| Compound | Space group | Method | Correction by diffusion Monte Carlo to the cohesive energy [eV per atom] |
|---|---|---|---|
| P2Se3 | P2_1/c | diffusion Monte Carlo on cohesion (with LDA's fixed nodes, against r2SCAN+rVV10) | -0.18 |
| Sb(TeO3)Cl | R32 | diffusion Monte Carlo on cohesion (with LDA's fixed nodes, against r2SCAN) | -0.12 |